Relaxed structures from a DFT study of a Si vacancy near the interface of SiO2 on 4H-SiC(1-100)

They can include metastable forms and reference structures, such as a clean host or a free molecule. Learned potentials proposed many of the starting structures, and made any amorphous part.

A periodic cell (C80H4O69Si111, charge -2, net moment 2 μB), relaxed in r2SCAN:
264
Lattice="12.3112 0 0 0 10.0772 0 -0.1149 0.7693 25.09" pbc="T T T"
Si 7.587 5.166 0.222
Si 4.567 5.273 0.19
C 7.77 7.083 0.195
C 1.466 7.169 0.243
C 4.576 7.219 0.15
H 3.029 9.998 0.231
Si 1.472 5.281 0.304
Si 10.73 5.14 0.362
C 10.734 7.031 0.382
O 5.541 1.965 0.523
Si 3.02 2.747 1.034
C 6.073 4.782 1.085
Si 3.036 7.721 1.142
Si 6.154 7.701 1.097
Si 12.29 2.636 1.156
C 12.295 4.523 1.164
C 3.031 4.647 1.156
C 9.148 4.559 1.157
Si 12.264 7.75 1.199
Si 9.203 7.755 1.209
C 2.99 9.564 1.237
C 9.156 9.644 1.204
C 12.193 9.626 1.201
Si 9.194 2.727 1.263
C 6.136 9.565 1.312
C 4.583 1.932 1.724
Si 1.468 0.172 2.048
C 1.538 2.065 2.001
Si 4.54 0.078 2.089
Si 10.694 0.183 2.116
C 10.765 2.079 2.095
Si 7.653 0.148 2.167
C 7.838 1.979 2.207
Si 6.127 5.2 2.846
Si 3.061 5.211 2.929
Si 9.182 5.208 2.934
Si 12.288 5.184 2.947
C 3.056 7.101 2.929
C 6.152 7.107 2.921
C 9.206 7.104 2.964
C 12.284 7.086 2.953
Si 4.681 2.687 3.658
Si 1.539 2.686 3.789
C 1.521 4.573 3.831
C 4.604 4.568 3.781
C 7.658 4.582 3.821
C 10.739 4.58 3.828
Si 1.517 7.724 3.829
Si 4.609 7.716 3.811
Si 7.661 7.717 3.847
Si 10.744 7.722 3.849
C 1.49 9.615 3.831
Si 7.685 2.7 3.859
Si 10.76 2.692 3.853
C 4.575 9.601 3.863
C 7.679 9.592 3.911
C 10.731 9.609 3.869
C 3.103 2.06 4.616
Si 3.045 0.165 4.708
Si 6.124 0.162 4.731
Si 12.276 0.17 4.734
C -0.001 2.066 4.711
C 6.137 2.055 4.681
Si 9.213 0.17 4.768
C 9.235 2.068 4.762
Si 1.515 5.204 5.608
Si 4.599 5.192 5.565
Si 7.669 5.207 5.594
Si 10.745 5.212 5.605
C 1.513 7.098 5.611
C 4.599 7.09 5.593
C 7.677 7.093 5.619
C 10.75 7.102 5.624
Si 3.073 2.683 6.425
Si -0.017 2.688 6.483
Si 6.131 2.683 6.45
Si 9.227 2.691 6.516
C 3.063 4.571 6.484
C 6.127 4.568 6.468
C 9.216 4.58 6.5
C 12.28 4.578 6.501
Si -0.022 7.729 6.512
Si 3.056 7.724 6.489
Si 6.141 7.724 6.488
Si 9.208 7.731 6.512
C -0.029 9.615 6.508
C 3.047 9.614 6.489
C 6.132 9.612 6.501
C 9.224 9.614 6.531
C 1.522 2.057 7.339
C 4.597 2.059 7.322
C 7.67 2.058 7.361
C 10.771 2.072 7.413
Si 1.513 10.231 7.381
Si 4.59 10.242 7.358
Si 7.677 10.233 7.386
Si 10.759 10.251 7.408
Si 6.127 5.207 8.234
Si 3.065 5.205 8.272
Si 9.219 5.217 8.273
Si 12.27 5.212 8.282
C -0.037 7.101 8.298
C 3.067 7.098 8.277
C 6.146 7.097 8.26
C 9.22 7.105 8.289
Si 1.503 2.679 9.114
Si 4.599 2.688 9.074
Si 7.669 2.689 9.125
C 1.5 4.571 9.147
C 7.662 4.579 9.105
Si 1.518 7.733 9.146
Si 4.626 7.717 9.148
C 4.6 9.602 9.134
Si 10.765 2.7 9.193
C 4.615 4.575 9.171
C 10.739 4.59 9.221
Si 7.678 7.738 9.155
Si 10.739 7.737 9.194
C 1.505 9.614 9.166
C 7.686 9.617 9.163
C 10.765 9.625 9.193
C 3.062 2.032 9.914
C 6.113 2.055 9.964
C 9.205 2.068 10.028
Si 3.057 10.213 10.017
Si 6.141 10.246 10.007
C 0 2.084 10.11
Si -0.005 10.257 10.097
Si 9.216 10.263 10.059
Si 7.654 5.223 10.848
Si 1.493 5.222 10.911
C 1.526 7.112 10.935
C 4.668 7.096 10.938
Si 4.654 5.205 10.977
Si 10.726 5.244 11.019
C 7.688 7.12 10.953
C 10.719 7.135 11.008
Si 3.042 2.683 11.607
Si 6.074 2.661 11.711
C 3.04 4.573 11.748
Si 9.214 2.672 11.795
C 9.129 4.549 11.781
Si 3.118 7.684 11.781
Si -0.023 7.753 11.813
Si 6.175 7.79 11.839
C 3.084 9.551 11.806
C 6.14 9.658 11.778
Si -0.003 2.737 11.92
C 6.211 4.536 11.864
C -0.035 4.633 11.929
Si 9.187 7.803 11.888
C -0.016 9.61 11.897
C 9.23 9.677 11.851
C 1.62 2.033 12.648
C 4.522 2.072 12.594
C 7.609 2.104 12.632
C 10.744 2.073 12.716
Si 1.573 10.213 12.673
Si 4.598 10.253 12.661
Si 7.654 10.321 12.661
Si 10.767 10.274 12.79
O 8.703 4.935 13.156
O 3.276 6.912 13.246
O -0.049 7.092 13.322
Si 2.991 5.318 13.449
Si 7.159 4.436 13.521
O 6.391 7.485 13.478
O 8.984 7.554 13.531
Si 0.093 5.492 13.602
H 10.679 2.466 13.74
O 7.313 2.827 13.896
O 2.131 2.507 13.959
Si 3.774 2.762 14.116
H 4.63 9.821 14.077
O 1.566 5.222 14.206
O 1.718 9.711 14.22
O 7.619 9.722 14.193
O 4.013 4.392 14.329
Si 7.662 8.096 14.339
O 10.823 9.841 14.382
O 11.375 5.083 14.783
O 6.666 5.117 14.874
O 4.215 2.084 15.495
Si 1.754 9.018 15.665
O 2.782 7.757 15.774
O 7.651 7.835 15.945
Si 11.185 9.435 15.904
O 0.232 8.543 15.992
Si 11.309 4.709 16.349
Si 6.104 5.188 16.379
O 5.078 6.446 16.439
O 10.983 3.127 16.47
O 9.954 8.706 16.627
O 2.275 10.133 16.741
O 11.506 0.646 16.814
Si 3.997 7.56 16.841
Si 4.184 2.87 16.907
O 5.468 3.823 16.972
O 2.932 3.885 17.058
O 0.423 4.963 17.119
O 10.098 5.503 17.052
O 4.623 9.068 17.093
Si 8.498 8.39 17.248
O 7.396 5.309 17.299
Si 11.676 2.068 17.479
O 0.916 2.461 17.709
Si 3.578 10.189 17.713
Si 1.515 3.965 17.812
O 4.153 1.615 17.941
Si 8.793 5.58 18.008
O 7.774 9.684 17.967
O 3.305 7.133 18.248
O 8.672 7.184 18.357
O 11.016 2.186 18.94
O 8.922 4.41 19.139
O 3.169 9.637 19.182
O 1.804 4.387 19.34
Si 8.02 10.266 19.502
Si 3.339 8.067 19.578
O 9.593 9.854 19.623
O 7.894 1.854 19.776
O 4.804 7.867 20.209
Si 8.558 3.321 20.32
O 11.697 8.23 20.342
Si 11.272 2.224 20.542
O 2.073 7.65 20.459
O 7.015 9.395 20.478
Si 1.204 4.404 20.844
Si 10.671 9.437 20.755
O 0.203 3.141 20.992
O 0.362 5.788 21.008
O 11.529 0.709 21.058
O 9.899 2.862 21.111
Si 0.6 7.393 21.066
Si 6.086 8.193 21.14
O 6.871 6.783 21.334
O 7.763 4.277 21.396
O 2.446 4.232 21.891
O 9.68 9.036 21.949
Si 7.772 5.72 22.193
O 9.211 6.506 22.349
O 0.621 7.91 22.573
O 5.471 8.616 22.559
Si 9.366 7.963 23.09
O 2.896 9.059 23.146
Si 2.741 4.56 23.459
O 4.101 5.434 23.74
O 7.314 5.469 23.722
Si 1.371 8.813 23.673
Si 4.428 9.071 23.701
O 0.648 10.289 23.679
O 10.353 0.878 23.922
O 1.444 5.461 23.868
O 8.005 8.38 23.915
O 4.827 10.655 23.946
H 10.659 5.502 24.037
O 7.389 1.267 24.113
O 10.659 8.135 24.052
O 2.785 3.269 24.473
Si 11.871 1.023 24.576
Si 8.947 1.289 24.683
O 12.156 2.636 24.762
O 9.139 2.903 24.839
Si 5.939 1.284 24.916

A periodic cell (C80H4O69Si111, charge -3, net moment 1 μB), relaxed in r2SCAN:
264
Lattice="12.3112 0 0 0 10.0772 0 -0.1149 0.7693 25.09" pbc="T T T"
C 4.586 7.293 0.14
H 3.054 0.022 0.18
Si 6.838 3.404 0.234
Si 4.559 5.364 0.174
C 1.51 7.24 0.228
C 7.764 7.385 0.21
Si 1.5 5.345 0.324
Si 10.755 5.183 0.391
C 10.755 7.081 0.371
C 5.997 4.751 1.029
Si 6.157 7.828 1.048
Si 3.071 7.841 1.126
Si 0.032 2.72 1.169
Si 3.112 2.842 1.161
Si 9.312 2.792 1.241
C 0.035 4.603 1.181
C 9.288 4.566 1.191
C 3.037 4.755 1.17
Si 9.251 7.84 1.197
Si 12.297 7.819 1.156
C 3.06 9.689 1.2
C 6.169 9.743 1.168
C 9.251 9.735 1.21
C 12.272 9.692 1.197
C 7.74 2.208 1.947
Si 1.537 0.277 2.035
Si 4.602 0.338 2.025
Si 7.678 0.33 2.037
C 1.546 2.16 2.03
Si 10.772 0.257 2.107
C 4.453 2.116 2.081
C 10.839 2.121 2.092
Si 6.125 5.259 2.758
Si -0.009 5.253 2.944
Si 3.074 5.308 2.929
Si 9.197 5.256 2.85
C -0.012 7.163 2.93
C 3.066 7.204 2.918
C 6.146 7.189 2.855
C 9.22 7.175 2.945
Si 4.59 2.768 3.728
Si 7.647 2.79 3.702
Si 1.546 2.764 3.808
Si 10.771 2.774 3.824
C 1.533 4.657 3.847
C 4.601 4.669 3.801
C 7.652 4.667 3.763
C 10.756 4.66 3.84
Si 1.529 7.812 3.803
Si 4.623 7.82 3.769
Si 7.666 7.81 3.768
Si 10.756 7.789 3.818
C 1.521 9.699 3.826
C 4.612 9.694 3.814
C 7.685 9.71 3.819
C 10.763 9.677 3.866
Si -0.008 0.248 4.713
Si 3.076 0.261 4.681
Si 6.14 0.261 4.671
Si 9.213 0.256 4.699
C -0.006 2.141 4.725
C 3.058 2.148 4.732
C 6.139 2.147 4.661
C 9.206 2.148 4.685
Si 4.6 5.276 5.548
Si 7.664 5.28 5.526
Si 1.523 5.278 5.604
Si 10.754 5.277 5.584
C 1.521 7.176 5.606
C 4.604 7.176 5.578
C 7.677 7.18 5.573
C 10.761 7.17 5.61
Si 6.141 2.757 6.412
Si 9.211 2.76 6.448
Si 6.143 7.799 6.446
Si -0.019 2.759 6.477
Si 3.051 2.759 6.465
C -0.026 4.649 6.512
C 6.134 4.646 6.453
C 9.209 4.65 6.47
C 3.064 4.65 6.505
Si -0.019 7.794 6.487
Si 3.07 7.795 6.466
Si 9.213 7.797 6.461
C -0.016 9.681 6.505
C 3.057 9.683 6.484
C 6.145 9.687 6.473
C 9.223 9.687 6.494
Si 4.603 0.233 7.334
Si 7.68 0.237 7.347
C 4.607 2.128 7.324
C 7.674 2.13 7.346
Si 1.52 0.235 7.367
Si 10.758 0.239 7.376
C 1.504 2.127 7.38
C 10.754 2.138 7.391
Si 6.132 5.267 8.206
Si 9.213 5.271 8.236
C 6.152 7.161 8.238
Si -0.037 5.268 8.275
Si 3.063 5.267 8.27
C -0.027 7.162 8.293
C 3.066 7.162 8.277
C 9.219 7.166 8.26
Si 1.494 2.737 9.127
Si 4.606 2.744 9.063
Si 7.671 2.747 9.101
C 7.663 4.635 9.095
Si 4.63 7.772 9.126
Si 7.683 7.788 9.131
C 4.606 9.656 9.123
C 7.689 9.674 9.142
Si 10.755 2.752 9.169
C 1.498 4.628 9.164
C 4.619 4.633 9.168
C 10.732 4.644 9.211
Si 1.521 7.782 9.151
Si 10.738 7.788 9.167
C 1.509 9.668 9.166
C 10.764 9.677 9.177
C 3.065 2.084 9.92
C 6.118 2.106 9.961
C 9.201 2.116 10.023
Si 3.07 10.263 10.002
Si 6.138 10.299 9.983
Si 9.223 10.31 10.036
C -0.013 2.132 10.116
Si -0.017 10.304 10.081
Si 7.655 5.265 10.832
Si 1.49 5.265 10.918
C 4.67 7.144 10.928
C 1.523 7.156 10.948
C 7.687 7.165 10.931
Si 4.655 5.25 10.967
Si 10.721 5.286 11.008
C 10.718 7.18 10.991
Si 3.042 2.726 11.61
Si 6.074 2.701 11.706
Si 9.213 2.712 11.788
C 3.042 4.614 11.755
C 9.125 4.59 11.779
Si 3.119 7.724 11.774
Si -0.03 7.783 11.817
Si 6.18 7.828 11.817
C 3.082 9.596 11.802
C 6.145 9.703 11.764
C 9.226 9.721 11.84
Si -0.016 2.776 11.92
C 6.214 4.575 11.857
C -0.044 4.671 11.934
Si 9.182 7.843 11.859
C -0.014 9.648 11.898
C 1.612 2.072 12.649
C 4.521 2.117 12.605
C 7.607 2.136 12.635
C 10.735 2.109 12.725
Si 1.575 10.242 12.694
Si 4.6 10.301 12.652
Si 7.655 10.346 12.674
Si 10.763 10.311 12.794
O 8.7 4.964 13.159
O 3.294 6.95 13.236
O 12.215 7.112 13.326
Si 7.154 4.465 13.51
Si 2.994 5.359 13.452
O 6.388 7.507 13.452
O 8.986 7.579 13.499
Si 0.078 5.512 13.618
H 10.666 2.504 13.748
O 7.315 2.856 13.892
O 2.11 2.55 13.955
Si 3.754 2.792 14.132
H 4.641 9.845 14.059
O 1.566 5.282 14.2
O 1.738 9.742 14.24
O 7.617 9.725 14.194
Si 7.664 8.092 14.322
O 3.989 4.419 14.352
O 10.817 9.835 14.376
O 11.405 5.047 14.822
O 6.623 5.123 14.855
O 4.146 2.071 15.503
O 2.801 7.724 15.735
Si 1.769 8.985 15.665
O 7.66 7.766 15.91
O 0.244 8.491 15.94
Si 11.184 9.37 15.889
Si 11.343 4.619 16.382
Si 6.098 5.124 16.377
O 11.029 3.031 16.489
O 5.068 6.374 16.479
O 9.967 8.598 16.592
O 11.51 0.553 16.83
Si 3.978 7.493 16.843
O 2.28 10.046 16.795
Si 4.179 2.802 16.945
O 5.475 3.743 16.948
O 10.119 5.373 17.098
O 4.63 8.985 17.108
O 2.956 3.831 17.186
O 0.45 4.873 17.161
Si 8.515 8.264 17.235
O 7.418 5.208 17.252
Si 11.701 1.966 17.514
O 0.944 2.364 17.723
Si 3.595 10.092 17.763
O 4.178 1.522 17.948
Si 1.514 3.874 17.9
Si 8.79 5.433 18.027
O 7.772 9.538 17.952
O 3.222 7.068 18.212
O 8.68 7.052 18.336
O 11.063 2.042 18.982
O 8.861 4.229 19.124
O 3.224 9.521 19.233
O 1.726 4.265 19.441
Si 7.984 10.052 19.519
Si 3.325 7.926 19.596
O 9.563 9.678 19.644
O 7.842 1.64 19.766
O 4.791 7.608 20.173
Si 8.488 3.118 20.311
O 11.665 8.07 20.369
O 6.998 9.103 20.438
O 2.044 7.521 20.459
Si 11.236 2.053 20.605
Si 10.593 9.229 20.814
Si 1.151 4.276 20.967
O 9.839 2.689 21.097
O 0.145 3 21.087
O 0.342 5.684 21.131
Si 0.587 7.293 21.13
Si 6.065 7.908 21.148
O 11.431 10.602 21.122
O 7.644 4.011 21.364
O 6.775 6.48 21.457
O 9.544 8.679 21.9
O 2.407 4.12 21.987
Si 7.625 5.352 22.35
O 9.066 6.163 22.478
O 5.433 8.421 22.511
O 0.623 7.944 22.584
Si 9.254 7.656 23.124
O 2.935 9.055 23.078
Si 2.752 4.558 23.535
Si 4.466 9.032 23.64
O 4.082 5.503 23.727
Si 1.425 8.851 23.658
O 0.772 10.357 23.669
O 5.005 10.582 23.723
O 7.165 4.87 23.798
O 7.698 0.907 23.903
O 10.528 0.885 23.881
O 1.456 5.477 23.898
O 7.843 7.902 23.941
O 10.519 8.123 24.027
H 10.791 5.571 24.06
Si 12.006 1.095 24.581
Si 6.197 1.215 24.585
Si 9.123 1.255 24.636
O 6.032 2.823 24.616
O 2.877 3.314 24.584
O -0.067 2.711 24.765
O 9.199 2.876 24.812

A periodic cell (C80H4O69Si111, charge -4), relaxed in r2SCAN:
264
Lattice="12.3112 0 0 0 10.0772 0 -0.1149 0.7693 25.09" pbc="T T T"
C 4.593 7.29 0.141
H 3.055 0.021 0.183
Si 6.865 3.414 0.234
Si 4.559 5.361 0.179
C 1.506 7.242 0.231
C 7.753 7.35 0.227
Si 1.49 5.348 0.327
Si 10.737 5.182 0.393
C 10.74 7.079 0.367
C 5.965 4.704 1.044
Si 6.197 7.824 1.029
Si 3.077 7.838 1.126
Si 0.025 2.721 1.174
Si 3.106 2.845 1.166
C 9.277 4.547 1.194
C 0.024 4.604 1.181
C 3.027 4.758 1.171
Si 9.204 7.826 1.172
Si 12.282 7.816 1.154
C 3.059 9.687 1.202
C 9.254 9.734 1.224
C 12.269 9.69 1.201
C 6.158 9.751 1.182
Si 9.309 2.778 1.252
Si 1.535 0.275 2.036
Si 4.602 0.337 2.029
Si 7.677 0.324 2.043
C 1.541 2.16 2.031
C 7.742 2.196 1.965
Si 10.767 0.254 2.113
C 4.434 2.112 2.095
C 10.842 2.118 2.102
Si 6.121 5.259 2.754
Si 9.185 5.259 2.845
Si 3.069 5.309 2.931
Si 12.294 5.254 2.944
C 3.063 7.204 2.919
C 6.144 7.187 2.855
C 9.216 7.174 2.942
C 12.294 7.163 2.931
Si 4.586 2.77 3.734
Si 7.646 2.787 3.707
Si 1.542 2.764 3.81
Si 10.768 2.775 3.828
C 1.528 4.657 3.848
C 4.596 4.671 3.804
C 7.647 4.663 3.765
C 10.749 4.66 3.841
Si 1.526 7.812 3.801
Si 4.626 7.819 3.767
Si 7.663 7.805 3.763
Si 10.747 7.788 3.814
C 1.519 9.7 3.828
C 4.609 9.693 3.82
C 7.683 9.706 3.826
C 10.762 9.675 3.872
Si -0.012 0.247 4.715
Si 3.075 0.261 4.682
Si 6.138 0.258 4.673
Si 9.211 0.254 4.7
C -0.008 2.141 4.73
C 3.053 2.148 4.738
C 6.135 2.146 4.667
C 9.204 2.147 4.692
Si 4.597 5.278 5.55
Si 7.66 5.28 5.526
Si 1.519 5.278 5.604
Si 10.75 5.278 5.583
C 1.518 7.176 5.607
C 4.601 7.176 5.581
C 7.673 7.179 5.576
C 10.757 7.17 5.612
Si 6.137 2.756 6.415
Si 6.141 7.8 6.447
Si -0.023 2.759 6.48
Si 3.047 2.759 6.469
Si 9.208 2.759 6.452
C -0.03 4.649 6.514
C 6.13 4.645 6.456
C 9.206 4.649 6.473
C 3.06 4.651 6.508
Si -0.023 7.795 6.487
Si 3.068 7.796 6.466
Si 9.209 7.797 6.462
C -0.018 9.682 6.508
C 3.055 9.684 6.487
C 6.141 9.687 6.477
C 9.221 9.686 6.497
Si 4.6 0.233 7.337
C 4.602 2.129 7.329
Si 1.518 0.232 7.37
Si 7.678 0.234 7.35
Si 10.756 0.239 7.379
C 1.5 2.127 7.385
C 7.671 2.128 7.351
C 10.751 2.138 7.396
Si 6.13 5.268 8.208
Si 9.211 5.272 8.237
C 6.149 7.161 8.242
Si 3.061 5.269 8.271
Si 12.271 5.27 8.275
C -0.03 7.162 8.295
C 3.064 7.163 8.278
C 9.217 7.166 8.264
Si 1.491 2.737 9.131
Si 4.603 2.745 9.067
Si 7.669 2.746 9.104
C 7.661 4.636 9.097
Si 4.628 7.774 9.128
Si 7.68 7.79 9.131
C 4.605 9.659 9.127
C 7.688 9.674 9.146
Si 10.752 2.753 9.171
C 1.496 4.629 9.166
C 4.618 4.634 9.17
C 10.731 4.645 9.213
Si 1.518 7.784 9.15
Si 10.737 7.79 9.168
C 1.508 9.667 9.169
C 10.762 9.679 9.181
C 3.061 2.084 9.924
C 6.115 2.106 9.966
C 9.199 2.117 10.027
Si 3.066 10.264 10.006
Si 6.141 10.299 9.989
Si 9.218 10.312 10.04
C -0.017 2.132 10.12
Si -0.015 10.304 10.085
Si 7.654 5.266 10.833
Si 1.49 5.266 10.918
C 4.669 7.144 10.93
C 7.687 7.166 10.934
Si 4.654 5.25 10.967
Si 10.72 5.286 11.008
C 1.522 7.157 10.95
C 10.718 7.179 10.993
Si 3.041 2.726 11.612
Si 6.072 2.701 11.708
Si 9.21 2.71 11.79
C 3.042 4.615 11.756
C 9.125 4.59 11.781
Si 3.121 7.726 11.775
Si -0.032 7.785 11.817
Si 6.177 7.83 11.819
C 3.083 9.596 11.806
C 6.144 9.702 11.769
C 9.228 9.719 11.844
Si -0.018 2.773 11.92
C 6.213 4.577 11.861
C -0.044 4.67 11.936
Si 9.185 7.844 11.861
C -0.015 9.647 11.903
C 1.609 2.071 12.649
C 4.518 2.116 12.609
C 7.606 2.135 12.635
C 10.734 2.107 12.728
Si 1.575 10.246 12.688
Si 4.601 10.298 12.655
Si 7.654 10.349 12.668
Si 10.764 10.308 12.794
O 8.701 4.964 13.163
O 3.293 6.95 13.24
O 12.216 7.111 13.328
Si 7.153 4.465 13.509
Si 2.994 5.36 13.451
O 6.391 7.507 13.457
O 8.991 7.578 13.503
Si 0.08 5.512 13.615
H 10.665 2.501 13.751
O 7.314 2.858 13.897
O 2.107 2.552 13.961
Si 3.75 2.794 14.13
H 4.644 9.852 14.067
O 1.566 5.283 14.203
O 1.74 9.745 14.239
O 7.622 9.728 14.194
Si 7.668 8.097 14.321
O 3.987 4.421 14.356
O 10.821 9.842 14.384
O 11.408 5.048 14.823
O 6.626 5.125 14.858
O 4.146 2.076 15.505
O 2.805 7.729 15.736
Si 1.773 8.99 15.661
O 7.664 7.771 15.911
O 0.249 8.495 15.946
Si 11.189 9.374 15.891
Si 11.344 4.62 16.381
Si 6.101 5.129 16.376
O 11.031 3.032 16.491
O 5.072 6.38 16.481
O 9.974 8.597 16.596
O 11.511 0.554 16.84
Si 3.982 7.499 16.843
O 2.284 10.051 16.794
Si 4.179 2.808 16.944
O 5.475 3.749 16.952
O 10.119 5.376 17.094
O 4.633 8.991 17.108
O 2.957 3.837 17.189
O 0.449 4.875 17.166
Si 8.52 8.268 17.234
O 7.419 5.212 17.256
Si 11.703 1.969 17.518
O 0.948 2.366 17.723
Si 3.597 10.098 17.762
O 4.178 1.528 17.949
Si 1.515 3.877 17.903
Si 8.793 5.437 18.028
O 7.781 9.543 17.952
O 3.224 7.075 18.211
O 8.684 7.055 18.336
O 11.068 2.054 18.985
O 8.87 4.23 19.12
O 3.224 9.527 19.232
O 1.729 4.266 19.444
Si 7.997 10.058 19.52
Si 3.337 7.932 19.596
O 9.578 9.688 19.637
O 7.85 1.646 19.761
O 4.81 7.621 20.153
Si 8.49 3.126 20.313
O 11.689 8.085 20.355
O 7.009 9.114 20.437
O 2.062 7.521 20.464
Si 11.238 2.06 20.61
Si 10.606 9.232 20.811
Si 1.153 4.284 20.972
O 9.841 2.696 21.099
O 0.144 3.01 21.089
O 0.349 5.694 21.125
Si 0.599 7.303 21.13
Si 6.074 7.919 21.149
O 11.44 10.61 21.119
O 7.64 4.02 21.353
O 6.778 6.488 21.443
O 9.562 8.671 21.886
O 2.407 4.124 21.99
Si 7.635 5.368 22.345
O 9.084 6.16 22.439
O 5.417 8.432 22.496
O 0.633 7.955 22.58
Si 9.245 7.654 23.12
O 2.938 9.068 23.088
Si 2.749 4.561 23.543
O 4.076 5.506 23.725
Si 1.428 8.858 23.667
Si 4.472 9.036 23.651
O 0.769 10.362 23.672
O 5.013 10.586 23.73
O 7.166 4.884 23.785
O 7.7 0.907 23.905
O 10.525 0.879 23.885
O 1.448 5.477 23.899
O 7.843 7.877 23.907
O 10.523 8.109 24.016
H 10.773 5.559 24.065
Si 11.999 1.093 24.589
Si 6.205 1.216 24.6
O 6.055 2.827 24.62
O 2.874 3.315 24.587
Si 9.119 1.242 24.651
O -0.073 2.711 24.769
O 9.202 2.866 24.821
